First-principles data

Task: estimate the N12 result for Sc3InAl2N6 (space group Pmmm).
Answer: computed minimum direct band gap 0.653 eV

Task: estimate the r²SCAN result for Sc3SbS3 (space group No. 8).
Answer: me* 3.63 m_0

Q: What does r²SCAN give for B4N2PAs (space group No. 160) (+0.8% uniaxial strain along [11-20])?
A: The volume per atom is 9.3 Å3/atom.

Task: estimate the WC result for ordered K0.5Rb1.5Se0.5Te0.5 (space group No. 160) (remark: doubtful: it includes the strain energy of another functional's geometry).
Answer: ΔH_mix relative to Rb4SeTe (R-3m) and K4SeTe (R-3m) 8.527 meV/atom